{"formula": "Ga vacancy with added 3 H near the interface of Si3N4 on the polar faces of Al0.25Ga0.75N", "case": "interface 1: metal-face Al0.25Ga0.75N(0001)/Si3N4, 3.2 Å into Al0.25Ga0.75N", "xc": "HSE06", "remark": "one site in one model; the defect moves or rebonds away from this site; not checked against measurements", "energy released on binding 3 free H atoms, E_F = E_VBM of Al0.25Ga0.75N [eV]": 11.62}